First-principles data

According to r2SCAN, a neutral Se-on-Te antisite in Zn4Se3Te in I-42m (32-atom cell, from the pure elements) has a formation energy E_f of -0.60 eV.

According to AM05, neutral Ta_i in La2TaN3O in #71 (35-atom cell, chemical potentials of the pure elements) (remark: doubtful: it includes the strain energy of another functional's geometry) has a formation energy E_f of 2.92 eV.

According to r2SCAN, a neutral F vacancy in AgCuF6 in P312 (24-atom cell, from the pure elements) has a formation energy E_f of 1.57 eV.

According to r2SCAN+D3(BJ)-ATM, neutral Na_Zn in NaZnSeH in #166 (32-atom cell, chemical potentials of the pure elements) has a formation energy E_f of 1.53 eV.

According to r2SCAN+D4, neutral Al_In in indium gallium aluminum phosphide (InGaAl4P6) in #156 (48-atom cell, chemical potentials of the pure elements) has a formation energy E_f of -0.99 eV.

According to rev-vdW-DF2, neutral V_In (site 3 of 8) in gold indium antimonide (Au5In8Sb2) in #8 (45-atom cell, chemical potentials of the pure elements) (remark: doubtful: it includes the strain energy of another functional's geometry) has a formation energy E_f of 0.40 eV.

At the HSE06 level, neutral F_i in cesium rubidium mercury fluoride (CsRbHgF6) in #156 (27-atom cell, chemical potentials of the pure elements) (remark: doubtful: it includes the strain energy of another functional's geometry) shows a formation energy E_f of -0.71 eV.

At the HSE06 level, neutral Zr_Bi in Zr10In3Bi3 intermetallic in #189 (32-atom cell, chemical potentials of the pure elements) (remark: doubtful: it includes the strain energy of another functional's geometry) shows a formation energy E_f of 1.97 eV.